First-principles data

Crystal; Symmetry; System; Theory; Result
ZrPt3Se6Te2; P3m1, no. 156; -; SCAN+rVV10; DOS within ~0.4 eV of EF 0.244 states/eV per atom
HfMn2Hg3; P4/mmm, no. 123; -; DFT (r2SCAN); "DOS within ~0.4 eV of EF 0.579 states/eV per atom; highest Γ-point phonon frequency of the simulation cell 173.5 1/cm; largest single-site spin moment (m_max) 4.324 μ_B"
CuCoSnSe4; Imma, no. 74; biaxially strained by +1% in the (001) plane; DFT-PBEsol; "DOS within ~0.4 eV of EF 0.391 states/eV per atom; E_strained − E_unstrained 1.418 meV/atom; half-trace of the in-plane stress tensor (compression negative) 1.094 GPa"
La3Y3P2As4; C2, no. 5; uniaxial [010] strain of +3%, laterally clamped; DFT (r2SCAN); "DOS within ~0.4 eV of EF 0.080 states/eV per atom; E_strained − E_unstrained 9.939 meV/atom; uniaxial normal stress (compression negative) 3.932 GPa"
MnNiZn6; I4/mmm, no. 139; at a pressure of 3 GPa; MGGAC; "DOS within ~0.4 eV of EF 0.322 states/eV per atom; largest single-site spin moment (m_max) 3.431 μ_B"
PdSnTeSe3; P21, no. 4; +2% strain applied along the [010] axis; DFT (LDA); DOS within ~0.4 eV of EF 0.307 states/eV per atom
Nb3As2; P4/m, no. 83; -; DFT-PBEsol; DOS within ~0.4 eV of EF 0.570 states/eV per atom
Ba2SrY3Ag3Al3; Imm2, no. 44; using the Ba2SrY3Ag3In3 cell parameters; DFT-PBEsol; DOS within ~0.4 eV of EF 0.761 states/eV per atom